Simulation summary

With r²SCAN+rVV10, we obtain for a surface Mo atom (bonded to 2 O and 10 Mo, and to N of the adsorbate; 1.0 Å below the adsorbate-free surface's top heavy atom; one of 2 alike) beside reacted Zr(NEtMe)4 (split into C9H24N3Zr (on Mo and O) and C3H8N (on Mo)) on Mo(110) slab with a p(2×1) array of O adatoms in threefold-coordinated hollows (½ monolayer) (coverage 0.55 per nm²) (remark: other products may be lower) a shortest Mo-O bond distance of 2.06 Å, a longest Mo-O bond distance of 2.15 Å, a shortest Mo–Mo bond length of 2.57 Å, a maximum Mo–Mo bond length of 3.26 Å and a Mo(surface)-N(adsorbate) bond distance of 2.24 Å.